Simulation summary

When monoclinic AcWO4Cl in P21/c is calculated with DFT-r2SCAN, the mean atomic volume is 17.1 Å3/atom.
We ran DFT-HSE06 on AgAlSnSe4 in I-4 and found that its formation energy is -0.61 eV/atom.